Task: estimate the r2SCAN+rVV10 result for dizirconium carbide (Zr2C) in No. 164.
Answer: maximum local magnetic moment 0.08 μ_B, volume magnetization μ0M 0.00 T, Fermi-level spin polarization magnitude 0.00 % and ferromagnetic stabilization energy relative to the lowest competing magnetic order -13 meV per magnetic atom

Task: estimate the r2SCAN result for Pb4La4Th5O20 (lead lanthanum thorium oxide) in No. 63 (face: (4 4 1)).
Answer: A({441})/A_total from the Wulff construction 42 %

Q: What does r2SCAN give for the antiperovskite Co3InN (211) surface?
A: The E_surf is 1.64 J/m².

Task: estimate the revTPSS result for LaAl3SiC4 in No. 12.
Answer: heat of formation -0.28 eV/atom

Task: estimate the the study of doping limits (r2SCAN+rVV10, against HSE06's band edges) result for Hg5CdTe2S4 in No. 5.
Answer: lowest Fermi level attainable by p-type doping, referenced to the VBM -0.01 eV and n-type doping limit below the conduction band minimum -0.68 eV

Q: What does r2SCAN give for the (130) surface plane of In18WN20 (indium tungsten nitride) in No. 31?
A: The E_surf is 1.37 J/m².

Q: What does r2SCAN give for Ba2Au2Zn intermetallic in No. 71?
A: The heat of formation is -0.61 eV/atom.

Task: estimate the r2SCAN result for Ti2Pd5 in C2/c.
Answer: average volume per atom 15.1 Å3/atom

Task: estimate the r2SCAN result for Cs2Sc6S9 (cesium scandium sulfide) in No. 162.
Answer: bulk modulus B 51 GPa

Task: estimate the r2SCAN+rVV10 result for In4As3P in P-43m.
Answer: density 5.41 g cm⁻³, decomposition energy (negative if stable) 3 meV atom⁻¹ and E_coh 3.26 eV/atom

Task: estimate the r2SCAN result for Mg3Al2As4 (magnesium aluminum arsenide) in No. 111.
Answer: bulk modulus B 60 GPa

Q: What does B3LYP give for Ba16AcSn15O47F in No. 1?
A: The theoretical band-gap energy is 2.85 eV.